DFT (PBEsol) predicts that LaSi2NbO8 in I-4m2 has a lattice constant a of 6.874 Å, a lattice constant c of 5.986 Å, a density of 4.883 g/cm³, a mean distance to the nearest neighbour of 1.745 Å, a shortest distance from Si to its first shell of neighbours of 1.634 Å and a longest distance from Si to its first shell of neighbours of 1.661 Å.
rev-vdW-DF2 predicts that W2Hf2SeSTe6 in Pm has a formation energy of -0.5 eV/atom.
PET-MAD-S 1.6 (machine-learned potential) gives a sheet of HfZrSe4 (+2% uniaxial strain along a shortest lattice vector) (remark: without LO-TO splitting) a highest zone-center phonon frequency of 239 cm-1.
DFT (PBEsol) gives SbGaN2 in P-4m2 a calculated band gap of 0.0 eV.
HSE06@PBE predicts that Mg3Hg5S7Se in P3m1 has a calculated smallest direct gap of 0.819 eV.
DFT (r2SCAN) gives TaWC2 in P3m1 a density of states within about 0.2 eV of the Fermi level of 0.554 states/eV per atom and a mean Fermi velocity of 3.854 10⁵ m/s.
DFT (PBE) gives PbGa in I-4m2 a density of states within about 0.2 eV of the Fermi level of 0.602 states/eV per atom and a mean Fermi velocity of 10.14 10⁵ m/s.
PBE+D3(BJ) gives β-Sn-type indium monoantimonide (ε_biax = +1.6% in the (001) plane) (remark: doubtful) an energy relative to the unstrained cell of 5.639 meV/atom.
PET-OMAD-S (machine-learned potential) predicts that CdSnSb2 in I-42d has a shear modulus (Hill average) of 21.19 GPa, a Young's modulus (Hill average) of 54.91 GPa, an elastic constant C11 of 64.23 GPa, an elastic constant C12 of 36.06 GPa, an elastic constant C13 of 35.23 GPa and an elastic constant C33 of 61.72 GPa.
PET-MAD-S 1.6 (machine-learned potential) predicts that YSc in P-6m2 (+1.5% [0001] uniaxial strain) has a volume of 30 Å³/atom.
MACE-MPA-0 (machine-learned potential) gives Sc2GeSnO7 in Cm a bulk modulus of 117 GPa.
PET-OMat-S (machine-learned potential) predicts that cubic barium metastannate (uniaxial ε_[001] = -1.5%, ε⊥ = 0) has an energy relative to the unstrained cell of 2.689 meV/atom and a uniaxial stress, positive in tension of -4.004 GPa.